DFT results

We ran r2SCAN+rVV10 on Hf(NMe2)4 adsorbed on bare tetragonal W2N(001), of the β-Mo2N type (coverage 0.68 per nm², intact) (remark: the surface is metastable, as it has a lower form) and found that its min. d(Hf–W), adsorbate Hf to surface W is 3.61 angstrom, its min. d(N–W), adsorbate N to surface W is 2.20 angstrom, its largest Hf-N bond length change upon adsorption is 0.197 angstrom, its largest C-N bond length change upon adsorption is 0.025 angstrom and its largest C-H bond length change upon adsorption is 0.022 angstrom.
We ran ωB97M-V/C-PCM//B3LYP-D4 on the cleavage of the Si–Ge bond by HF in water for the SiF3-Ge(SiH3)3 cluster model of SiGe (3 further explicit waters, etchant at 1 mol/L, associative path) (remark: this method missed its lab check; B3LYP-D4 and ωB97M-V disagree, so the saddle may be misplaced; ωB97M-V's barriers for Ge and SiGe are far above those from measured etch rates) and found that its Gibbs energy of activation at 25 °C taken as the largest increase from the reactants or any preceding minimum is 80.4 kJ/mol and its base-10 logarithm of the per-bond Eyring rate in s⁻¹ at 25 °C and an etchant concentration of 1 mol L⁻¹ is -1.3.
When the etch step (*O)SiF3 + HF(g) + NH3(g) → *OH + NH3(g) + SiF4(g) (HF breaking the last Si-O back bond, with NH3 as the proton's relay; once the site has reacted with 2 HF) on amorphous SiO2 with 4.1 F per nm² (at the Si that starts bonded to F at 1.56, F at 1.57, F at 1.57 and O at 1.60 Å, whose 1.60 Å bond breaks, 1.45 nm² cell) is calculated with r2SCAN+rVV10 (remark: this method missed its lab check on barriers; a barrierless path may exist; a higher saddle may lie on the way; one patch of a glass that a learned potential made; one site of one small amorphous model; the saddle covers only a later part of the step; the surface is metastable, as it has a lower form), the transition state energy ETS referenced to the free reactants is -0.90 eV.
When a regular Si-Si bond with added H and F near the interface of nitrided SiO2 on Si(001) (1.2 Å into the Si from interface 1) is calculated with DFT-r2SCAN (remark: one site in one model; this method missed its lab check), the length of the Si-H bond, charge 0 is 1.517 angstrom, the ν̃_harm(Si-H), charge state 0 is 1972 cm⁻¹, the anharmonically corrected Si-H stretching frequency, q = 0 is 1889 cm⁻¹, the harmonic Si-D stretch wavenumber at charge state 0 is 1419 cm⁻¹ and the anharmonic ν(Si-D), q = 0 is 1375 cm⁻¹.